Q: What does HSE give for Ag2CdSiTeS3 in Cm?
A: The magnetization M is 0.00 μB/atom.

Q: What does r²SCAN give for G-phase Zr₆Co₇Al₁₆?
A: The magnetization M is 0.25 μB/atom.

Task: estimate the r²SCAN result for cubic BaSrAlSbO₆ in F-43m, No. 216.
Answer: magnetization M 0.00 μB/atom

Q: What does r²SCAN give for rhombohedral Au₇Tl₂ in R-3m, No. 166?
A: The magnetization M is 0.00 μB/atom.

Task: estimate the rev-vdW-DF2 result for monoclinic SrSb₂ in P2₁/m, No. 11.
Answer: magnetization M 0.00 μB/atom

Q: What does HSE give for triclinic Ca₂BiMnO₆ in P-1, No. 2?
A: The magnetization M is 0.00 μB/atom.

Task: estimate the r²SCAN result for rhombohedral KPaAs₂ in R-3m, No. 166.
Answer: magnetization M 0.00 μB/atom

Q: What does r²SCAN give for monoclinic GaAlAsP in Cc, No. 9?
A: The magnetization M is 0.00 μB/atom.

Q: What does HSE give for zinc-blende AlP in F-43m?
A: The magnetization M is 0.00 μB/atom.

Q: What does vdW-DF-cx give for tetragonal ScSbTe in P4/nmm, No. 129?
A: The magnetization M is 0.00 μB/atom.

Q: What does r²SCAN give for hexagonal RbVBr₃ in P6₃/mmc, No. 194?
A: The magnetization M is 0.00 μB/atom.

Task: estimate the HSE result for rhombohedral Cs₂O in R-3m, No. 166.
Answer: magnetization M 0.00 μB/atom

Q: What does r²SCAN give for hexagonal ScAuSi in P-6m2, No. 187?
A: The magnetization M is 0.00 μB/atom.

Q: What does r²SCAN give for tetragonal Cr₃GaN in P-4m2, No. 115?
A: The magnetization M is 0.00 μB/atom.

Task: estimate the r²SCAN result for Zn4MnSe5 in Cm.
Answer: magnetization M 0.00 μB/atom

Q: What does r2SCAN+rVV10 give for monoclinic K₅SnAs₃ in P2₁/c, No. 14?
A: The magnetization M is 0.00 μB/atom.